| crystal | symmetry | theory | plasma frequency ωp [eV] | Fermi velocity vF (rms) [×10⁵ m/s] | figure of merit ρ0λ [×10⁻¹⁶ Ω m²] | minimum plasma frequency [eV] | largest intraband plasma frequency [eV] | ρλ product along the best axis [×10⁻¹⁶ Ω m²] |
|---|---|---|---|---|---|---|---|---|
| Os₂SmSi₂ | I4/mmm, tetragonal | r²SCAN | 4.80 | 5.48 | 12.6 | 4.18 | 5.86 | 9.02 |